## InGaZnO<sub>4</sub> in the amorphous phase, In atom (bonded to 5 O; 2.63 Å from the defect) at an O vacancy (charge +2; the missing O was bonded to 1 In, 1 Ga and 2 Zn; nearest metals Zn at 1.9 Å, Ga at 2.4 Å, Zn at 2.5 Å, In at 2.6 Å and Ga at 3.4 Å)
r²SCAN results
remark: not checked against measurements; a learned potential made the glass; includes a lasting rearrangement of the glass; without the cell's charged background, about 0.2 eV higher per unit of positive charge; with the core hole its sign may differ
initial-state In 1s core-level binding energy shift relative to the In average in the defect-free film: 0.70 eV
In 1s binding energy shift in the initial-state approximation, relative to the same atom without the defect: 0.35 eV